First-principles data

With DFT (LDA), we obtain for BaPd$_4$Ge$_4$ (I422, #97) (compare: mixture) a volume in LDA of 19.10 Å³ per atom and a formation energy in LDA of -0.589 eV per atom.
With DFT-r2SCAN, we obtain for Ca$_2$Pd$_6$Ge (Fm$\bar{3}$m, #225) a volume of 18.0 Å³ per atom.